Calculated properties

Q: What does DFT-LDA give for AlBN2 [#26] (remark: doubtful: it includes the strain energy of another functional's geometry)?
A: The mixing energy relative to AlN and BN in the P63mc structure is 243.7 meV/atom.